Simulation summary

When Y3Lu3WO12 [R3, no. 146] is calculated with BLYP (remark: doubtful: it includes the strain energy of another functional's geometry), the Y6WO12–Lu6WO12 mixing energy (R-3 endmembers as reference) is 0.657 meV per atom.